Compound  Symmetry  Method  Result
MgFeRhO4  P4122  r²SCAN+U  gap slope with pressure 0.3 meV/GPa; calculated gap slope with log volume -0.06 eV; calculated least direct gap slope with log volume -0.15 eV; log moment slope with log volume 0.04; hydrostatic bulk modulus 181 GPa
C9H27Si3Sn  R32  r²SCAN+rVV10  gap slope with pressure 6.3 meV/GPa; calculated gap slope with log volume -0.03 eV; calculated least direct gap slope with log volume -0.61 eV; hydrostatic bulk modulus 5.3 GPa